PBEsol on HSE06 geometries predicts that Ir at the Al position in sapphire (Al2O3) (charge -1, spin 1/2, about C1 symmetry, nucleus: Ir with 6 O at 2.04 to 2.27 Å, part of the defect and with the most spin) (remark: transition-metal guests' couplings missed their lab check; much of the isotropic part may be the PAW potential's error; the PAW potential made test molecules' isotropic parts too large; the orbital term is left out, and may be large; the isotropic part lacks core polarization) has a ¹⁹³Ir isotropic hyperfine parameter a of 29.7 MHz. PBEsol on HSE06 geometries predicts that Y on La's site next to Y on La's site in hexagonal La2O3 in P-3m1 (charge -1, spin 1/2, about C1 symmetry, nucleus: La with 7 O at 2.36 to 2.89 Å, 3.73 Å from the atom with the most spin) (remark: the defect's images may have set the spin's place) has a local spin population from Voronoi analysis of 0.062 electrons. r²SCAN+rVV10 predicts that antipolar o-Hf0.5Zr0.5O2 (Pbca) with Ti substituted at 12.5% of the cation sites (epitaxial constraint: polar phase (001), biaxial strain -2%, orientation of lowest energy for this phase, 1 SQS, Hf14Zr14Ti4O64) (remark: not checked against measurements) has a minimum pseudocubic lattice parameter of 4.896 Å, an intermediate edge length of the pseudocubic cell of 5.131 Å and a length of the longest pseudocubic cell edge of 5.206 Å. ωB97M-V/SMD//B3LYP-D4 predicts that the breaking of the Ge-H bond by aqueous NH2O⁻ in germanium modeled as the cluster GeH2(GeH3)-H (with 3 extra explicit water molecules and 1 M etchant, via an associative route) (remark: this method missed its lab check; no saddle was found, so a constrained structure stands in for it) has a ΔE(TS2, Ge–H cleavage) relative to separated reactants of 71.1 kJ/mol. RPBE on rescaled r²SCAN geometries gives a free-standing 1.28 nm thick (100) film of NiSi in Pnma (20 atomic layers, both faces Si-terminated and cut 0.87 Å above the next Ni layer, with 5.4 F atoms/nm² adsorbed in an ordered layer on the top face, 300 K, current along [001]) (remark: not checked against measurements) a width-normalised Sharvin conductance GSh/W of 5.21 G₀/nm, a specific ballistic conductance Gb/A of 0.311 ×10¹⁵ S/m², a ballistic conductance per area normalized to the bulk value of 0.635, a fraction of bulk conductivity at the same constant scattering time of 0.276 and a G_bal/G_bal,clean along the same crystal direction of 0.850. r²SCAN on r²SCAN+rVV10 geometries gives a C atom (in a molecule with no bond to the surface; bonded to 3 H and O; one of 3 alike) of intact adsorbed Si(nPr)(OMe)3 on hydroxylated α-cristobalite SiO2(101) (single silanols, 4.9 OH/nm²) (0.61 nm⁻² coverage) a Bader atomic charge q(C) in the electronic ground state of 0.46 e, an atoms-in-molecules (AIM) charge on C with the core vacancy present and its charge counted of -0.59 e, a number of electrons gained by the adsorbate on core-hole formation from Bader analysis, which overestimates the charge transfer of 0.06 and a peak-to-peak variation of the initial-state carbon 1s shift among like atoms of 0.33 eV. r²SCAN gives Sb at the Al position in rhombohedral LaAlO3 (net spin moment: 1 μB for charge +1, 0 μB for charge 0) (remark: one charge is never the lowest (negative U); such values missed their lab check) a relaxation energy in charge state +1, from the equilibrium geometry of charge state 0 of 1.41 eV, a SHR in charge state +1, from the geometry of charge state 0 of 58, an accepting-mode phonon energy ħΩ for charge state +1, along the +1/0 configuration coordinate of 20 meV, an accepting-mode phonon energy ħΩ for charge state 0, along the +1/0 configuration coordinate of 36 meV and a luminescence band width at 0 K for capture of a hole by the defect with charge 0 of 0.54 eV. PBEsol on HSE06 geometries predicts that Rh on Ga's site in InGaZnO4 in P2/m (Ga and Zn ordered in rows, charge -1, spin 1/2, about Cs symmetry, nucleus: Ga with 5 O at 1.92 to 1.98 Å, 3.1 Å from the atom with the most spin) has a CQ(⁶⁹Ga) of -13.1 MHz and a local spin population from Voronoi analysis of 0.000 electrons. optB88-vdW//rev-vdW-DF2 gives the reaction Si3H8* → SiH3SiHSiH3* + H* on Si-terminated IrSi(011) (axes b < a < c) precovered with 2.5 CH2CHCH2 per nm² (lateral cell area: 1.57 nm²) (remark: the same calculation in rev-vdW-DF2 missed its lab check on clean surfaces' barriers; the layer rearranges into a higher form than its reference, and a lower one may exist) an energy of the activated complex relative to the reactant in the gas phase of 0.46 eV. HSE06 predicts that a Si dangling bond (backed by three N) with added H near the interface of Si3N4 on the polar faces of Al0.25Ga0.75N (1.0 Å into the amorphous Si3N4 from interface 2, the N face, (000-1), of Al0.25Ga0.75N against Si3N4) (remark: one site in one model) has a total spin magnetization in charge state 0 of 0.00 μB. LAK on r²SCAN geometries predicts that an O atom (bonded to 3 In; 3.50 Å from the defect) at interstitial H (charge +1; as a hydroxyl; nearest metals Ga at 2.4 Å, In at 2.6 Å, In at 2.8 Å, In at 2.9 Å and Zn at 3.2 Å) in In-Ga-Zn oxide (amorphous, 10:1:1 metal atomic ratio) (remark: such values missed their lab check; a learned potential made the glass; includes a lasting rearrangement of the glass) has a ¹⁷O quadrupole coupling constant (C_Q) of 4.19 MHz. HSE06 predicts that interstitial Mo in MgZn3Se4 in P-43m (an ordered alloy) (remark: a lower state may be missing; this method missed its lab check on levels) has a luminescence band width at 300 K for capture of a hole by the defect with charge +1 of 0.31 eV. HSE06 predicts that S at the O position in ordered Hf0.5Zr0.5O2 in Pc (polar orthorhombic phase, Hf and Zr in alternate (001) planes, charge -1, spin 1/2, on the O site with 1 Hf and 2 Zr at a mean 2.11 Å, about C1 symmetry, nucleus: O with 2 Zr at 2.01 to 2.28 Å and 1 Hf at 2.07 Å, 2.28 Å from the atom with the most spin) has a smallest-magnitude principal value of the ¹⁷O hyperfine tensor of -2.00 MHz, an intermediate-magnitude principal value of the ¹⁷O hyperfine tensor of -2.89 MHz, a principal component of A(¹⁷O) with the largest absolute value of -9.16 MHz and a core spin-polarisation contribution to A_iso(¹⁷O) of 0.65 MHz. r²SCAN predicts that C-substituted GaAlAs2 (P-4m2, 6.25% of the As sublattice, dopant concentration 1.4×10²¹ cm⁻³) (ordered alloy, periodic dopants in charge state q = 0, undoped lattice parameters from r2SCAN) (remark: not checked against measurements) has a direction-averaged linear strain of the lattice at zero stress of -1.240 %, a c-axis strain εc for an unconstrained cell of -1.239 %, an eigenstrain perpendicular to the c axis of -1.241 %, a lattice strain Δa/a0 normalised by the number of dopant atoms per unit volume of -9.06 Å^3 and a calculated band gap change due to dopant-induced lattice strain alone of 0.119 eV. r²SCAN predicts that Ce-substituted anatase TiO2 (I41/amd) ([Ce] = 4.6×10²⁰ cm⁻³, 1.56% of Ti sites) (periodic neutral impurities, r2SCAN lattice of the undoped host, spin-orbit coupling neglected) (remark: not checked against measurements) has a conduction band velocity renormalization v/v_undoped at the nominal Fermi level for one electron per dopant (corrected for Brillouin-zone folding) of 0.92, a Bloch character of the unfolded conduction band at the filling level for one electron per dopant atom of 77 %, a proportion of conduction-band wavefunction weight on Ce sites at EF assuming one electron per dopant of 11 % and a pre-doping CB weight on the replaced atom at EF for 1 e⁻ per dopant of 1.5 %. HSE06 on r²SCAN geometries predicts that an O atom (bonded to 1 In, 1 Ga and 1 Zn at 1.86 to 2.11 Å) in In-Ga-Zn oxide (amorphous, 2:3:1 metal atomic ratio) (defect-free quenched configuration #7) (remark: such values missed their lab check; a learned potential made the glass) has a ¹⁷O quadrupole coupling constant (C_Q) of 5.43 MHz.